r²SCAN+rVV10 predicts that Ga$_{2}$SeS (space group R3m) has a calculated electronic band gap of 1.50 eV.
DFT-PBEsol gives the (001) barium tellurite surface (space group P2$_{1}$/m) (20.3 Å thin film) an ionization energy of 5.11 eV.